DFT results

self-trapped holes (a peroxide at charge +2) in amorphous InGaZnO4 (cooled at 270 K/ps) by HSE (remark: a learned potential made the glass; not checked against measurements, and a related check on crystals missed) => SD of ε(+2/0) over sites at the valence band top 0.19 eV, VBM-referenced (+2/0) transition level standard deviation over sites at the upper edge of the valence band 0.22 eV